We ran r2SCAN on Li2SiO3 (space group Cmc21) and found that its phonon cut-off frequency ν_max is 1147 cm-1, its highest zone-center longitudinal optical phonon frequency is 1147 cm-1, its first moment of the normalized phonon density of states is 488 cm-1, its Debye temperature θ_D from the average phonon frequency is 937 K, its largest phonon band gap is 87 cm-1 and its ZPE is 90.8 meV per atom.
We ran r²SCAN+rVV10 on K4Re2OCl10 (space group I4/mmm) and found that its phonon cut-off frequency ν_max is 878 cm-1, its highest zone-center longitudinal optical phonon frequency is 878 cm-1, its first moment of the normalized phonon density of states is 177 cm-1, its Debye temperature θ_D from the average phonon frequency is 340 K, its largest phonon band gap is 489 cm-1 and its ZPE is 33.0 meV per atom.
When RbV(SO4)2 (space group R-3) is calculated with r²SCAN+U, the phonon cut-off frequency ν_max is 1279 cm-1, the first moment of the normalized phonon density of states is 487 cm-1, the Debye temperature θ_D from the average phonon frequency is 935 K, the largest phonon band gap is 316 cm-1, the ZPE is 90.6 meV per atom and the c_V(298 K) is 0.595 J/(g K).
When B3AsO6 (space group C2) is calculated with r2SCAN, the phonon cut-off frequency ν_max is 1541 cm-1, the highest zone-center longitudinal optical phonon frequency is 1541 cm-1, the first moment of the normalized phonon density of states is 623 cm-1, the Debye temperature θ_D from the average phonon frequency is 1195 K, the largest phonon band gap is 97 cm-1 and the ZPE is 115.9 meV per atom.